Calculated properties

OsCa2Tl3O6 (C2/m); DFT (r2SCAN); electron density-of-states effective mass 0.75 m0; effective conduction band density of states (300 K) 1.6e+19 cm^-3; E(next same-spin CB) − E(lowest CB) 0.87 eV; hole mass 2.5 m0; mdh* 5.5 m0; hole effective density of states (Nv) at 300 K 3.3e+20 cm^-3
Np3ScK4S8 (R-3m); r²SCAN+rVV10; electron density-of-states effective mass 0.34 m0; effective conduction band density of states (300 K) 5e+18 cm^-3; E(next same-spin CB) − E(lowest CB) 0.07 eV; energy distance to the bottom of the conduction band of opposite spin 0.35 eV; hole mass 1.2 m0; mdh* 1.7 m0
Na2CaTeS4 (Imma); DFT (r2SCAN); electron density-of-states effective mass 0.64 m0; effective conduction band density of states (300 K) 1.3e+19 cm^-3; ΔE to next CB 1.05 eV; hole mass 0.76 m0; mdh* 0.89 m0; hole effective density of states (Nv) at 300 K 2.1e+19 cm^-3
LiNaKPS4 (I-4); DFT (r2SCAN); electron density-of-states effective mass 0.85 m0; effective conduction band density of states (300 K) 2e+19 cm^-3; ΔE to next CB 1.59 eV; hole mass 2.3 m0; mdh* 4.0 m0; hole effective density of states (Nv) at 300 K 2e+20 cm^-3
NpCa2LiN4 (I4/mmm); DFT (r2SCAN); electron density-of-states effective mass 7.1 m0; effective conduction band density of states (300 K) 4.7e+20 cm^-3; ΔE to next CB 0.09 eV; hole mass 0.39 m0; mdh* 1.6 m0; hole effective density of states (Nv) at 300 K 4.8e+19 cm^-3
Cs2ZnRuC6N6 (Fm-3m); DFT (r2SCAN); electron density-of-states effective mass 11 m0; effective conduction band density of states (300 K) 9e+20 cm^-3; ΔE to next CB 0.00 eV; hole mass 2.4 m0; mdh* 10 m0; hole effective density of states (Nv) at 300 K 8.5e+20 cm^-3
SnCs2As2Se9 (P21); r²SCAN+rVV10; electron density-of-states effective mass 0.48 m0; effective conduction band density of states (300 K) 8.4e+18 cm^-3; ΔE to next CB 0.46 eV; hole mass 2.6 m0; mdh* 3.3 m0; hole effective density of states (Nv) at 300 K 1.5e+20 cm^-3
ZnGd6Si2S14 (P3); DFT (r2SCAN); electron density-of-states effective mass 1.9 m0; effective conduction band density of states (300 K) 6.4e+19 cm^-3; E(next same-spin CB) − E(lowest CB) 0.15 eV; energy distance to the bottom of the conduction band of opposite spin 0.01 eV; hole mass 3.4 m0; mdh* 3.4 m0
WMgLa2O6 (P-1); r²SCAN+U; electron density-of-states effective mass 5.3 m0; effective conduction band density of states (300 K) 3e+20 cm^-3; E(next same-spin CB) − E(lowest CB) 0.63 eV; hole mass 9.3 m0; mdh* 7.1 m0; hole effective density of states (Nv) at 300 K 4.8e+20 cm^-3
SrTlCl3 (Cmcm); r²SCAN+rVV10; electron density-of-states effective mass 0.56 m0; effective conduction band density of states (300 K) 1e+19 cm^-3; ΔE to next CB 0.88 eV; hole mass 1.7 m0; mdh* 1.5 m0; hole effective density of states (Nv) at 300 K 4.8e+19 cm^-3
MnSc2S4 (Fd-3m); DFT (r2SCAN); electron density-of-states effective mass 0.79 m0; effective conduction band density of states (300 K) 1.8e+19 cm^-3; E(next same-spin CB) − E(lowest CB) 0.07 eV; hole mass 1.0 m0; mdh* 1.7 m0; hole effective density of states (Nv) at 300 K 5.5e+19 cm^-3
C28H29NO5 (P1); r²SCAN+rVV10; electron density-of-states effective mass 9.1 m0; effective conduction band density of states (300 K) 6.9e+20 cm^-3; ΔE to next CB 0.03 eV; hole mass 11 m0; mdh* 9.3 m0; hole effective density of states (Nv) at 300 K 7.1e+20 cm^-3